Computed values

r²SCAN run on In-doped CdTe (F-43m, 2.3×10²⁰ cm⁻³, 1.56% of Cd sites substituted), ordered neutral dopants, r2SCAN+rVV10 lattice parameters of the pristine host, spin-orbit coupling neglected (remark: not checked against measurements; one dopant per cell can't show mixed charge states) finished: number of free electrons per dopant = 1
LAK on r2SCAN geometries run on Cl-substituted cubic SrTiO3 (Pm-3m) ([Cl] = 2.1×10²¹ cm⁻³, 4.17% of O sites), periodically repeated neutral dopants, lattice constants fixed at the undoped r2SCAN values, no SOC (remark: not checked against measurements; forms that distort the whole host were lower) finished: number of free electrons per dopant = 1
LAK on r2SCAN geometries run on I-substituted cubic ZnS (F-43m) ([I] = 1.6×10²¹ cm⁻³, 6.25% of S sites), periodically repeated neutral dopants, lattice constants fixed at the undoped r2SCAN values, no SOC (remark: not checked against measurements) finished: number of free electrons per dopant = 1
TASK on r2SCAN geometries run on Si3Ge (space group P-4m2) in which Bi replaces 1.04% of the Si atoms (3.8×10²⁰ cm⁻³), ordered alloy, periodic neutral dopants, site beside 2 Si and 2 Ge, undoped r2SCAN lattice, site symmetry mm2, no SOC (remark: not checked against measurements; another form is close in energy, and other methods may prefer it) finished: number of free electrons per dopant = 1